RPBE//rev-vdW-DF2 predicts that Sc(cyclo[C(CH2)CHCHCHCH]) adsorbed on Sc/Si-terminated ScSi(010) (axes c < a < b) (remark: the same calculation in rev-vdW-DF2 missed its lab check; the program warned about an electronic state) has a formation energy referenced to solid Sc and gas-phase CH4 and H2 of 6.62 eV.
DFT (r2SCAN) predicts that chlorine incorporated in place of oxygen in an amorphous oxide of In, Ga and Zn in the atomic ratio 1:1:2 (at an O site originally bonded to In at 2.04 Å, Zn at 2.07 Å, Zn at 2.10 Å, In at 2.17 Å, Fermi level at the conduction band minimum, against ½Cl2 and ½O2) (remark: a learned potential made the glass; not checked against measurements; one site in one model; includes a lasting rearrangement of the glass) has an E^f (q = +1) of 0.50 eV.